DFT results

[r2SCAN] ω-hafnium metal, neutral single vacancy, 2d site at (1/3, 2/3, 0.5), Hf-rich limit: ΔEf = 1.6 eV; vs measured: Hf (α (hcp), P63/mmc): vacancy formation energy 2.45 eV